{"compound": "gold silver fluoride AuAgF₆", "space_group": "P312, #149", "system": "O-for-F substitution, 1 in 18", "method": "r2SCAN+D3(BJ)", "total spin moment ms of the cell [Bohr magnetons]": 1, "maximum spin magnetic moment on a single atom [Bohr magnetons]": 0.525}
{"compound": "Co₂TeO₃Cl₂", "space_group": "P2₁/m, #11", "system": "two-dimensional crystal, 1 layer", "method": "rVV10", "maximum spin magnetic moment on a single atom [Bohr magnetons]": 2.459}
{"compound": "PtPdTeSe₃", "space_group": "Pc, #7", "system": "neutral native Pd interstitial, 24-atom cell, from the pure elements", "method": "optB88-vdW", "remark": "doubtful: it includes the strain energy of another functional's geometry", "energy of formation [eV]": 0.86}
{"compound": "Pt-Pd-Au compound PtPd₆Au", "space_group": "P4/mmm, #123", "method": "r2SCAN+SOC", "D(E) averaged from about 0.4 eV below to about 0.4 eV above EF [states/eV per atom]": 1.426}